Simulation summary

Cs2PtC2 (P-3m1), +1.5% uniaxial strain along [0001] by PBE -> energy relative to the unstrained cell 5.000 meV/atom, uniaxial stress, positive in tension 3.463 GPa
orthorhombic CuBiTeSe (#26), +3% (100) biaxial strain by PBE -> energy relative to the unstrained cell 6.436 meV/atom, mean in-plane stress, positive in tension 1.208 GPa
monoclinic GaB5P6 (#8), +0.75% (001) biaxial strain by MACE-MPA-0 (machine-learned potential) -> energy relative to the unstrained cell 1.298 meV/atom, mean in-plane stress, positive in tension 2.131 GPa
T1-phase sodium niobate (#63), biaxially strained by -4.5% in the (001) plane, cell otherwise fixed by SevenNet-0 (machine-learned potential) -> energy relative to the unstrained cell 45.64 meV/atom, mean in-plane stress, positive in tension -14.32 GPa
monoclinic MnFeNi2 (#12), -1% uniaxial strain parallel to [100] by MEAM (force field) (remark: not the ground state) -> energy relative to the unstrained cell 0.813 meV/atom, uniaxial stress, positive in tension -2.260 GPa
orthorhombic Ba2Pt5Pd5 (#65), biaxially strained by -2.25% in the (001) plane, cell otherwise fixed by PET-OMat-S (machine-learned potential) -> energy relative to the unstrained cell 17.31 meV/atom, mean in-plane stress, positive in tension -6.654 GPa
macedonite (lead titanate), -1% (001) biaxial strain by PET-OMat-S (machine-learned potential) (remark: doubtful: it relaxed to a cell whose proportions differ from the given one's by over 8%) -> energy relative to the unstrained cell 1.473 meV/atom, mean in-plane stress, positive in tension -1.681 GPa
BiTaSe4, nanosheet, ΔL/L_0 = +1% along the in-plane direction orthogonal to a shortest lattice vector, other dimensions clamped by PET-OMat-S (machine-learned potential) -> energy relative to the unstrained cell 0.636 meV/atom, uniaxial stress, positive in tension 0.481 N/m
tetragonal zirconia, uniaxial [001] strain of +1%, laterally clamped by PBE -> energy relative to the unstrained cell 0.765 meV/atom, uniaxial stress, positive in tension 2.387 GPa
hexagonal CaZn2 (#191), biaxially strained by +2% in the (0001) plane, cell otherwise fixed by PBE (remark: doubtful) -> energy relative to the unstrained cell 4.852 meV/atom
ZrHfO4 (I-4m2), +3% biaxial strain in the (001) plane, other dimensions held by PET-MAD-S 1.6 (machine-learned potential) -> energy relative to the unstrained cell 32.73 meV/atom, mean in-plane stress, positive in tension 11.50 GPa
cubic CsSnBr3 (Pm-3m), +1% biaxial strain in the (110) plane by PET-OMAD-S (machine-learned potential) -> energy relative to the unstrained cell 0.798 meV/atom, mean in-plane stress, positive in tension 0.334 GPa
4H-silicon, +1% (11-20) biaxial strain by modified Tersoff (force field) -> energy relative to the unstrained cell 2.654 meV/atom, mean in-plane stress, positive in tension 2.059 GPa
SrCaPbTiO6 (I-4), -1.5% biaxial strain in the (001) plane by PBEsol -> energy relative to the unstrained cell 4.634 meV/atom, mean in-plane stress, positive in tension -3.991 GPa
cubic ordered Mg0.25Zn0.75O (#215), +3% uniaxial strain parallel to [001] by PET-MAD-S 1.6+D3(BJ) (machine-learned potential) -> energy relative to the unstrained cell 1.911 meV/atom, uniaxial stress, positive in tension 1.854 GPa
monoclinic ordered Ge1.5Si1.5N4 (#9), +3% shear, axes [010] and [001] by PET-MAD-S 1.6 (machine-learned potential) -> energy relative to the unstrained cell 3.429 meV/atom, shear stress 3.220 GPa
SiO2 (P6222), +1% uniaxial strain along [11-20] by non-SCC DFTB (tight binding) -> energy relative to the unstrained cell 0.501 meV/atom, uniaxial stress, positive in tension 1.246 GPa
Al2TaNbN4O2 (P1), +1% biaxial strain in the (001) plane by SevenNet-l3i5+D3(BJ) (machine-learned potential) -> energy relative to the unstrained cell 1.397 meV/atom, mean in-plane stress, positive in tension 1.376 GPa
orthorhombic Pb2OFCl (#67), +1.6% (001) biaxial strain by PBE -> energy relative to the unstrained cell 2.035 meV/atom, mean in-plane stress, positive in tension 1.000 GPa
Sn2Ge2P2IBr, sheet, +0.75% biaxial strain in its plane by PBEsol -> energy relative to the unstrained cell 0.481 meV/atom, mean in-plane stress, positive in tension 0.591 N/m
monoclinic ordered PbS0.8Se0.2 (#12), biaxially strained by +3% in the (001) plane, cell otherwise fixed by r²SCAN -> energy relative to the unstrained cell 19.20 meV/atom, mean in-plane stress, positive in tension 3.550 GPa
hexagonal RuIr (#187), -1.2% (0001) biaxial strain by CHGNet 0.3.0 (machine-learned potential) -> energy relative to the unstrained cell 4.192 meV/atom, mean in-plane stress, positive in tension -4.115 GPa
Sc4In2GaAlN8 (Cm), +1.5% uniaxial strain along [010] by MACE-MPA-0+D3(BJ) (machine-learned potential) -> energy relative to the unstrained cell 2.506 meV/atom, uniaxial stress, positive in tension 4.808 GPa
rutile ruthenium dioxide, -2.4% (001) biaxial strain by PET-MAD-S 1.6 (machine-learned potential) -> energy relative to the unstrained cell 15.80 meV/atom, mean in-plane stress, positive in tension -10.51 GPa
hexagonal Ba3SrNb2O9 (#194), -1.5% uniaxial strain parallel to [1-100] by PET-OMat-S (machine-learned potential) -> energy relative to the unstrained cell 1.419 meV/atom, uniaxial stress, positive in tension -1.774 GPa
NaBaCeSbO6 (F-43m), -1% uniaxial strain along [111] by PBEsol -> energy relative to the unstrained cell 0.417 meV/atom, uniaxial stress, positive in tension -1.136 GPa
YNi2Al3 (P6/mmm), -4.5% biaxial strain in the (11-20) plane, other dimensions held by PET-OMat-S (machine-learned potential) -> energy relative to the unstrained cell 61.88 meV/atom, mean in-plane stress, positive in tension -15.42 GPa
YMn2O4 (C2/c), +2% biaxial strain in the (001) plane, other dimensions held by SevenNet-0 (machine-learned potential) (remark: not the ground state) -> energy relative to the unstrained cell 8.967 meV/atom, mean in-plane stress, positive in tension 5.169 GPa
trigonal ScGe2SbSe5 (#156), uniaxial [1-100] strain of +3%, laterally clamped by rev-vdW-DF2 -> energy relative to the unstrained cell 4.509 meV/atom, uniaxial stress, positive in tension 1.762 GPa
cubic Cu2O (cuprous oxide) (#224), +2.25% shear, axes [001] and [110] by PBEsol -> energy relative to the unstrained cell 0.085 meV/atom
rhombohedral CoNiTi2O6 (#146), +2.25% shear, axes [1-100] and [11-20] by rigid-ion Morse (force field) -> energy relative to the unstrained cell 1.638 meV/atom, shear stress 2.222 GPa
trigonal Se (P3221), +1% biaxial strain in the (0001) plane by r2SCAN+rVV10 -> energy relative to the unstrained cell 0.157 meV/atom, mean in-plane stress, positive in tension 0.204 GPa